First-principles data

Within r2SCAN ΔSCF on r2SCAN+rVV10 geometries, a surface O atom (bonded to 2 Si, and to Hf of the adsorbate; 0.5 Å below the adsorbate-free surface's top heavy atom) beside intact adsorbed Hf(NEt2)4 on amorphous SiO2 surface with F at an areal density of 4.1 atoms/nm² (adsorbed at an areal density of 0.69/nm²) (remark: its lab check passed, but had no case like this; one small patch, and a learned potential made the glass; the surface is metastable, as it has a lower form) is found to have an O 1s binding energy (referenced to the vacuum level of the adsorbate-free surface, calibrated to one measured line) of 537.99 eV, a ΔE_B(O 1s) relative to the substrate line of -0.81 eV, an O 1s BE shift from the substrate line (initial-state part only) of -0.25 eV and a final-state (screening) contribution to the O 1s binding energy shift from the substrate line of -0.56 eV. An O atom (bonded to C, and to Hf of the surface; accepting an H bond from O) of intact adsorbed hexafluoroacetylacetone (enol) on hydroxylated m-HfO2(001) at a bridging OH coverage of 7.6 nm⁻² (adsorbed at an areal density of 0.95/nm²) was studied in HSE06 ΔSCF on r2SCAN+rVV10 geometries (remark: its lab check passed, but had no case like this; at best metastable, as a reacted form is lower), where its O 1s binding energy (referenced to the vacuum level of the adsorbate-free surface, calibrated to one measured line) equals 536.49 eV and its ΔE_B(O 1s) relative to the substrate line equals 1.18 eV.